Calculated properties

Formula	Space group	Theory	E_f [eV atom⁻¹]
RaPtO3	C2/m, #12	vdW-DF3-opt2	-1.65
SrFe2O4	Cm, #8	r²SCAN	-2.15
BaV3S6Cl2	P321, #150	r²SCAN+rVV10	-1.46
Gd2MoO4N	C2/m, #12	GGA-PBE	-2.55